compound & space group & system & functional & remark & work function [eV] & experiment \\
\hline
Co & Fm-3m & (111) surface, 18.0 Å film & LDA & - & 5.42 & Co (fcc, Fm-3m): work function 5 eV \\
(100)-oriented Sc$_5$HfN$_4$ surface & #12 & film 20.2 angstroms in thickness & r2SCAN & - & 2.55 & - \\
V$_3$Rh$_7$ & - & film, in (100) orientation,, approx. thickness: 13 Å, orientation: {110} (parent cubic basis), substitution: Co for outermost Rh & r2SCAN & doubtful & 4.02 & - \\
Pd3Ni & P63/mmc & (0001) surface, 4.4 Å film & r2SCAN & - & 5.04 & - \\
TaAl6 & - & (101) film, about 8 Å thick ({771} on the underlying cubic axes) & HSEsol & - & 4.03 & - \\
TiTaMoIr & - & film, in (110) orientation,, ≈9 Å thick, Ir → Rh substitution at the outermost Ir sites & r2SCAN & - & 4.60 & - \\
Au$_2$Ag$_8$Zn & - & film, in (001) orientation,, around 12 Å in thickness, indices relative to the ordered structure's axes, outermost Ag exchanged for Mg & HSE06 & - & 3.59 & - \\
(100)-oriented HfNbPd surface & #129 & film 8.5 angstroms in thickness & BEEF-vdW & - & 3.87 & - \\
(110)-oriented ScAuAg surface & #123 & film 7.4 angstroms in thickness & PBEsol & - & 4.18 & - \\
(100)-oriented Y$_2$InSn$_2$ surface & #127 & film 7.7 angstroms in thickness & PBEsol & doubtful & 3.52 & - \\
RhPdAs & - & (100) film, about 8 Å thick (on the ordered crystal's own axes), with Ir for the outermost Rh & r2SCAN & - & 4.95 & - \\
(11$\bar{2}$0)-oriented FeCo$_3$ surface & #166 & film 6.2 angstroms in thickness & HISS & - & 3.96 & - \\
(010)-oriented ZrAuAl$_2$ surface & #63 & film 15.3 angstroms in thickness & HSE06 & - & 3.76 & - \\
(100)-oriented MgMnSi surface & #129 & film 3.8 angstroms in thickness & HSEsol & doubtful & 4.03 & - \\
Sr2Ni2As2N & C2/m & (010) surface, 9.9 Å film & HSE06 & - & 3.77 & - \\
(101)-oriented Ba$_2$Ag$_6$As$_5$ surface & #139 & film 4.5 angstroms in thickness & r2SCAN & - & 2.81 & - \\
(100)-oriented WRh$_3$ surface & #139 & film 5.7 angstroms in thickness & PBEsol & - & 4.92 & - \\
(100)-oriented V$_4$N$_3$ surface & #139 & film 10.1 angstroms in thickness & PBEsol & - & 3.63 & - \\
(10$\bar{1}$0)-oriented NbCrSi surface & #189 & film 11.4 angstroms in thickness & HSEsol & doubtful & 4.15 & - \\
(10$\bar{1}$0)-oriented CoPd surface & #164 & film 4.6 angstroms in thickness & r2SCAN & - & 4.87 & - \\
(110)-oriented Ti$_3$MoNi$_2$ surface & #123 & film 8.7 angstroms in thickness & SG4 & - & 4.22 & - \\
(10$\bar{1}$0)-oriented Mg$_3$Ir$_2$RhIn$_3$ surface & #189 & film 19.9 angstroms in thickness & r2SCAN & - & 4.12 & - \\
(110)-oriented MgSc$_2$Co surface & #123 & film 4.4 angstroms in thickness & HSE06 & doubtful & 3.34 & - \\
TiIrCoGe & I-4m2 & (100) surface, 3.8 Å film & r²SCAN+rVV10 & - & 3.70 & - \\